{"compound": "(110) face of tungsten with a half monolayer of atomic oxygen adsorbed in threefold hollow positions (2×1 periodicity)", "system": "H2 adsorbed, 1.13 nm² cell", "method": "RPBE//r2SCAN+rVV10", "remark": "not checked against measurements", "E_ads of the molecule (negative = bound) [eV]": 0.02}
{"compound": "amorphous oxide of In and Zn in the atomic ratio 1:3", "system": "O atom (bonded to 1 In and 3 Zn; to 1 In and 4 Zn without the defect; 3.90 Å from the defect) at interstitial H (charge -1; as H on metal; nearest metals Zn at 1.6 Å, Zn at 1.9 Å, In at 2.7 Å, Zn at 2.9 Å and Zn at 2.9 Å)", "method": "r2SCAN meta-GGA", "remark": "not checked against measurements; a learned potential made the glass; usually not the lowest form at this charge; includes a lasting rearrangement of the glass; without the cell's charged background, about 0.2 eV higher per unit of positive charge; with the core hole its sign may differ", "initial-state contribution to the O 1s binding energy shift from the average over O atoms in the defect-free film [eV]": -0.25, "initial-state chemical shift of the O 1s XPS binding energy from the same atom's defect-free value [eV]": -0.19}
{"compound": "CoSi2 ALD (thermal, substrate: Si-terminated CoSi2(111), pulse 1: Co(N,N'-dimethylacetamidinate)2, pulse 2: SiH2Cl2)", "system": "doses: 10 Pa for 2 s then 100 Pa for 10 s, with 5 s purges, Me-amd: N,N'-dimethylacetamidinate", "method": "a mean-field microkinetic model on optB88-vdW//rev-vdW-DF2 (worse than guessing on published processes)", "remark": "this model missed its lab check; growth from the precursor alone may be false; the precursor already loosens a ligand as it lands; the model has no sink for the precursor's carbon, so any that stays limits growth; saturation is unsure, as dense layers rebuild the surface; unlimited, CVD-like growth from an endless supply of gas, off the film's composition, with solid C favoured", "net per-cycle Co growth at 300 °C [atoms/nm²]": 3.0, "net per-cycle Si growth at 300 °C [atoms/nm²]": 1.5, "net per-cycle Co growth at 400 °C [atoms/nm²]": 20, "net per-cycle Si growth at 400 °C [atoms/nm²]": 5.8}
{"compound": "CH3NCH(a) → CH3N(a) + CH(a) at the Al-terminated Al3Ta(110) surface", "method": "r2SCAN+rVV10//rev-vdW-DF2", "remark": "not checked against measurements", "ΔE_r (each adsorbed species calculated separately) [eV]": -0.68}
{"compound": "non-crystalline In–Ga–Zn oxide with [In]:[Ga]:[Zn] = 1:1:4", "system": "O atom (neighbours Zn at 1.95 Å (which has 3 O), Zn at 1.95 Å (4 O), Zn at 1.96 Å (4 O), Zn at 2.18 Å (5 O); 3.51 Å from the defect) at an O vacancy (charge +1; the missing O was bonded to 4 Zn; nearest metals Zn at 2.0 Å, Zn at 2.1 Å, Zn at 2.2 Å, Zn at 3.2 Å and Zn at 3.3 Å)", "method": "HSE06 on r2SCAN geometries", "remark": "a learned potential made the glass; this form is never the stable one in HSE06", "s-channel spin population in the atom's projector augmented-wave sphere [electrons]": 0.005, "p-orbital spin population in the atom's PAW sphere [electrons]": 0.040}
{"compound": "MeSH adsorbed on Si(100)-(2×1), with one OH and one H on each dimer, and every OH on the same side of the row", "system": "coverage 0.85 per nm², intact", "method": "ωB97M-V//r2SCAN+rVV10", "remark": "not checked against measurements", "adsorption energy, defined as E(adsorbate/surface) − E(surface) − E(free adsorbate) [eV]": -0.46}
{"compound": "reaction Ru(Me-amd)* + H* → Ru* + HMe-amd* on Ru(10-15)", "system": "HMe-amd: N,N'-dimethylacetamidine, Me-amd: N,N'-dimethylacetamidinate", "method": "r2SCAN+rVV10//rev-vdW-DF2", "remark": "the same calculation in rev-vdW-DF2 missed its lab check; the saddle is only one stage's, and another may be higher; DFT didn't follow the whole path", "barrier height from the separately adsorbed reactants [eV]": 1.75}
{"compound": "InGaZnO4 (amorphous, quench rate = 270 K/ps)", "system": "O atom (bonded to 2 In and 1 Ga; 3.39 Å from the defect) at interstitial H (charge -1; as a hydroxyl; nearest metals Ga at 2.3 Å, Ga at 2.6 Å, In at 2.9 Å, Ga at 2.9 Å and Zn at 3.0 Å)", "method": "LAK on r2SCAN geometries", "remark": "such values missed their lab check; a learned potential made the glass; metals trap two of the electrons, and in HSE06 such forms are almost never as stable as charge +1; includes a lasting rearrangement of the glass", "C_Q(¹⁷O) [MHz]": 5.37}
{"compound": "the gas-phase dissociative electron attachment e⁻ + GeH3Et → GeH2Et⁻ + H", "method": "PBE0-D3(BJ)//ωB97X-D3(BJ)", "remark": "not checked against measurements", "thermochemical onset at 0 K [eV]": 2.07}
{"compound": "non-crystalline In–Ga–Zn oxide with [In]:[Ga]:[Zn] = 4:1:1", "system": "In atom (bonded to 5 O; 2.12 Å from the defect) at an O vacancy holding one H (charge +1; as H on metal; the missing O was bonded to 4 In; nearest metals In at 2.0 Å, In at 2.1 Å, In at 2.2 Å, In at 2.8 Å and In at 3.7 Å)", "method": "r2SCAN meta-GGA", "remark": "such values missed their lab check, which had only other elements; a learned potential made the glass", "quadrupole coupling constant C_Q of ¹¹⁵In [MHz]": -234, "quadrupolar asymmetry": 0.54}
{"compound": "Y,F-codoped polar orthorhombic ZrO2 (Pca2₁) with Y on 12.5% of cation sites and F on 6.25% of anion sites", "system": "stress-free, one quasi-random Zr28Y4O60F4 cell", "method": "HSE06 on r2SCAN+rVV10 geometries", "remark": "not checked against measurements", "computed VBM–CBM gap (counting any defect levels) [eV]": 5.52}
{"compound": "clean GaN(10-10)", "system": "Si atom (in C2H6ClSi; bonded to 2 C and Cl, and to N of the surface) of reacted SiMe3Cl (split into C2H6ClSi (on Ga and N) and CH3 (on Ga)), coverage 1.01 per nm²", "method": "r2SCAN ΔSCF on r2SCAN+rVV10 geometries", "remark": "its lab check passed, but had no case like this; other products may be lower", "binding energy E_b of the silicon 2p3/2 level with respect to the vacuum level of the surface without adsorbates (calibrated to one measured line) [eV]": 106.74}
{"compound": "oxidation of the Ge-Si bond in the SiGe cluster model GeF3-SiH3 by aqueous peracetic acid", "system": "3 further explicit waters, etchant at 1 mol/L, multistep oxidation", "method": "B3LYP-D4/C-PCM", "remark": "this method missed its lab check; ωB97M-V's barriers for Ge and SiGe are far above those from measured etch rates", "Gibbs free energy increase at 25 °C between the two points that define the ωB97M-V barrier [kJ/mol]": 50.8}
{"compound": "bare Cu(111)", "system": "band of the C-C stretch of CH bonded to two C (mixed with the bend of CH bonded to two C; the highest in wavenumber of 3 such; 2 modes per cell) at the reacting site after the step aniline → NHPh* + H* (aniline dissociates at a bond to H), 0.9 nm² cell", "method": "rev-vdW-DF2", "remark": "the product may have lower forms", "average bond length for the stretching mode [angstrom]": 1.399}
{"compound": "hydroxylated m-ZrO2(-111) with 4.5 bridging OH/nm²", "system": "reaction Hf(NO3)4 → Hf(NO3)3* + NO3*, 1.33 nm² cell, gas at 10 Pa", "method": "transition-state theory on rev-vdW-DF2//r2SCAN+rVV10", "remark": "this method missed its lab check on sticking probabilities; a higher saddle may lie on the way; includes a rearrangement of the surface; the adsorbed molecule has a nearly broken bond; the product can fall back, so it assumes a further step that takes 1 s", "log10 of the site-normalised net rate (s⁻¹) at 150 °C, parallel reactions not considered": -2.4, "log10 of the site-normalised net rate (s⁻¹) at 250 °C, parallel reactions not considered": -1.8, "log10 of the site-normalised net rate (s⁻¹) at 350 °C, parallel reactions not considered": -1.4, "log10 of the site-normalised net rate (s⁻¹) at 450 °C, parallel reactions not considered": -1.2}
{"compound": "bare amorphous HfO2", "system": "reaction Hf(OCH3)4* + 4 H* (on O) → Hf vacancy holding 4 H + Hf(OCH3)4(g) at a top Hf atom (originally bonded to 5 O), 1.19 nm² cell", "method": "HSE06-D3(BJ)//r2SCAN+rVV10", "remark": "not checked against measurements; a state may be metastable; one patch of a glass that a learned potential made", "etch product desorption energy [eV]": 3.45}
{"compound": "[Ru(C2H4NO2)(H2O)4]²⁺(aq) ⇌ [Ru(C2H4NO2)(OH)(H2O)3]⁺(aq) + H⁺(aq)", "system": "ligand, in any protonation state: glycinate", "method": "LC-ωPBE-D3(BJ)/SMD//B3LYP-D4 with no outer waters and a literature proton hydration energy", "remark": "the same calculation in ωB97M-V/SMD missed its lab check; the method's mean absolute error on like measurements is 4.1 log units", "pK_a at 25 °C": -0.2}
{"compound": "hydroxylated (111) surface of bixbyite-type Y2O3 with a bridging OH coverage of 3.1 nm⁻²", "system": "surface O atom (bonded to H and 3 Y; 0.1 Å below the surface's top heavy atom; one of 3 alike)", "method": "HSE06 ΔSCF on r2SCAN+rVV10 geometries", "remark": "its lab check passed, but had no case like this", "O 1s BE (vs. E_vac, one-point calibration to experiment) [eV]": 535.93, "XPS chemical shift of O 1s from the substrate component [eV]": 3.12}
{"compound": "the aqueous cleavage of the Si-O bond of Si(NH2)2(OH)-OSiH3 (a cluster model of silicon oxynitride) by water", "system": "3 further explicit waters, in pure water, an alternative to the lowest path found, associative path", "method": "ωB97M-V/C-PCM//B3LYP-D4", "remark": "this method missed its lab check", "Δ‡G at 25 °C (greatest increase from the reactants or any preceding local minimum) [kJ/mol]": 71.6}
{"compound": "gaseous In2(CH2SiMe3)4(OiPr)2 (CH2SiMe3 has SMILES C[Si](C)(C)[CH2-])", "system": "from the crystal with space group P-1, 2 formula units per primitive cell", "method": "rev-vdW-DF2", "dipole moment [D]": 1.09, "mean In-O bond length [angstrom]": 2.202, "mean In-C bond length [angstrom]": 2.177}
{"compound": "low-cristobalite SiO2(101) carrying 4.9 single silanol (≡Si–OH) sites per nm²", "system": "etch step (*NH)(*O)2SiF + HF(g) + NH3(g) → (*NH)(*O)SiF2 + *OH + NH3(g) (HF breaking the Si-O back bond, with NH3 as the proton's relay; NH in place of one of the site's O neighbours), 1.63 nm² cell", "method": "r2SCAN+rVV10", "remark": "this method missed its lab check on barriers; a barrierless path may exist; a better way to the gas may need less; a lower adsorbed state, with the proton already passed, may exist; the saddle may be that of another motion", "overall E_a (max. rise from any state to a later one, incl. desorption) [eV]": 1.66}
{"compound": "cubic cobalt monoaluminide", "space_group": "Pm-3m", "system": "free-standing (111) nanofilm (thickness 0.41 nm), 5 atomic layers, both faces Al-terminated, 300 K, current along [1-21]", "method": "r2SCAN on rescaled PBEsol geometries", "remark": "not checked against measurements", "Sharvin conductance per width G_Sh/W at a Fermi-level offset of -0.2 eV [G₀/nm]": 5.50, "Sharvin conductance per width G_Sh/W at a Fermi-level offset of -0.1 eV [G₀/nm]": 5.79, "Sharvin conductance per width G_Sh/W at a Fermi-level offset of +0.1 eV [G₀/nm]": 3.23, "Sharvin conductance per width G_Sh/W at a Fermi-level offset of +0.2 eV [G₀/nm]": 3.54}
{"compound": "the gas-phase dissociative ionization e⁻ + SiF3(NHMe) → SiF3 + NHMe⁺ (rearranged) + 2 e⁻", "method": "CCSD(T)//ωB97X-D3(BJ)", "remark": "not checked against measurements", "thermochemical onset at 0 K [eV]": 10.81}
{"compound": "pristine Mo(110)", "system": "reaction MoOCl4 → MoOCl3* + Cl* at a full inhibitor layer of butylphosphonic acid (bound by BuPO3H2 → PC4H10O3* + ½ H2; 5.9 per nm²), less one molecule per cell,, 1.54 nm² cell", "method": "rev-vdW-DF2//r2SCAN+rVV10", "remark": "not checked against measurements; a product has no bond to the surface, and might desorb; the inhibitors move aside, over an unknown barrier; the reference layer relaxed to a lower form", "reaction energy from the separated reactants to the adsorbed products [eV]": -1.70}